Simulation summary

When cleavage of hydrogen from surface-bound SiH$_3$F, with SiH$_2$F and H both staying adsorbed, on C54-TiSi$_2$(111) terminated by silicon is calculated with rev-vdW-DF2 (remark: DFT didn't follow the whole path; the saddle is mainly another motion than the bond's breaking), the d(Si–H) at the transition state for the bond being cleaved is 1.57 angstrom, the imaginary frequency of the transition state (magnitude, rigid slab) is 124 cm-1, the net adsorbate charge at the transition state from Bader analysis is -0.18 e and the ZPE correction to the forward barrier is 0.01 eV.

When the reaction Ru(tmm)(CO)3 → Ru(tmm)(CO)2* + CO (Ru(tmm)(CO)3 = tricarbonyl(trimethylenemethane)ruthenium) at a full inhibitor layer of acetic acid (bound by AcOH + OH* → C2H3O2* + H2O; 4.1 per nm²), less one molecule per cell, on amorphous MoO3 with 4.1 OH per nm² (a model of molybdenum's native oxide) (1.46 nm² cell) is calculated with optB88-vdW//r2SCAN+rVV10 (remark: not checked against measurements; a structure isn't fully relaxed; one patch of a glass that a learned potential made; the reference layer relaxed to a lower form; the separated products may be too high), the ΔE$_r$ for non-interacting reactants going to non-interacting products is 0.54 eV.

When an O atom (bonded to 4 In; 2.57 Å from the defect) at an O vacancy holding two H (charge 0; as two H on metals; the missing O was bonded to 4 In; nearest metals In at 1.9 Å, In at 2.2 Å, In at 2.4 Å, In at 2.4 Å and Ga at 3.4 Å) in non-crystalline In–Ga–Zn oxide with [In]:[Ga]:[Zn] = 3:1:2 is calculated with LAK on r2SCAN geometries (remark: such values missed their lab check; a learned potential made the glass), the ¹⁷O quadrupole coupling constant (C_Q) is -1.59 MHz.

When gaseous CH3CH2CH2N(CH3)CH3 (10 Pa in 100 Pa of N2) is calculated with unimolecular rate theory on PBE0-D3(BJ) (remark: the same calculation in ωB97M-V missed its lab check on main-group rates), the log10 of the upper limit to the total single-step unimolecular decomposition rate in s⁻¹ at 100 °C is -22.7, the log10 of the upper limit to the total single-step unimolecular decomposition rate in s⁻¹ at 200 °C is -13.5, the log10 of the upper limit to the total single-step unimolecular decomposition rate in s⁻¹ at 300 °C is -7.5, the log10 of the upper limit to the total single-step unimolecular decomposition rate in s⁻¹ at 400 °C is -3.3 and the temperature for an upper-limit total one-step unimolecular decomposition rate of 0.01 s⁻¹ is 440 °C.